Calculated properties

compound	symmetry	case	functional	remark	result
W3Mo2	Fmmm	-3% biaxial strain in the (001) plane, other dimensions held	GGA-PBEsol	-	density of states within about 0.2 eV of the Fermi level 0.528 states/eV per atom; mean in-plane stress, positive in tension -25.10 GPa
ordered Mg0.6Zn0.4Se	C2/m, #12	-	MACE-MPA-0 (machine-learned potential)	-	volume 20.2 Å³/atom
intermetallic MnFePt2	I-4m2, #119	-	GGA-PBE	-	net moment 0.14 μB/atom
Ni2GeSi	Pmc21	-	optB86b-vdW	doubtful: it includes the strain energy of another functional's geometry	energy of formation -0.39 eV/atom
CsRbZrF6 (cesium rubidium zirconium fluoride)	P-3m1, #164	+1.5% [1-100] uniaxial strain	GGA-PBEsol	-	energy relative to the unstrained cell 0.218 meV/atom; uniaxial stress, positive in tension 0.443 GPa
In4AlPAs4	Cm, #8	biaxially strained by -3% in the (010) plane, cell otherwise fixed	PET-OMAD-S (machine-learned potential)	-	energy relative to the unstrained cell 21.96 meV/atom; mean in-plane stress, positive in tension -4.716 GPa
1T-HfSe2	-	-	LDA	-	lowest optical phonon at the zone centre (negative if imaginary) 101.2 cm⁻¹
SnSSe	-	isolated sheet	GGA-PBEsol	doubtful	electron affinity 5.39 eV